First-principles data

Cd3Sn2Se2Te3 [R3m, no. 160], cell parameters taken from Pb3Sn2Se2Te3 by DFT-PBEsol -> lowest zone-center optical phonon frequency (negative if imaginary) -35.80 cm-1
Mg4IrCuSn2 [P-6m2] by DFT-HSE06 -> computed band gap 0.0 eV
Nb3CN2 [P-62m, no. 189] by DFT-PBEsol -> lowest zone-center optical phonon frequency (negative if imaginary) 226.8 cm-1, ρ_c (phonon-limited, 300 K) 21.97 μΩ-cm, electron-phonon coupling constant λ 0.258, mean free path l_e of conduction electrons at room temperature 7.296 nm
ZnBeSe2 [I-42d], +4.5% shear strain between [110] and [001] by DFT-HSE06 -> computed lowest direct bandgap 3.448 eV